{"compound": "AlSbSiO6", "space_group": "Pnc2", "method": "r2SCAN+rVV10", "ρ [g/cc]": 5.52, "formation energy ΔEcp relative to the most competing phases [meV/atom]": 80, "cohesive energy (E_coh) [eV per atom]": 5.69}
{"compound": "2H-NbSe2", "space_group": "P63/mmc", "method": "r²SCAN", "remark": "the magnetic order is undecided", "maximum magnetic moment on an individual atom [Bohr magnetons]": 0.57, "μ0M [T]": 0.15, "magnitude of the spin polarization at the Fermi level [%]": 60, "magnetic energy difference ΔE = E_other − EFM (lowest-energy other order) [meV per magnetic atom]": 1}
{"compound": "TiVSn", "space_group": "P6_3/mcm", "method": "r²SCAN", "magnetic moment per atom [Bohr magnetons per atom]": 0.00}
{"compound": "TaFeC", "space_group": "P4/mmm", "method": "r²SCAN", "ΔHf [eV per atom]": -0.21}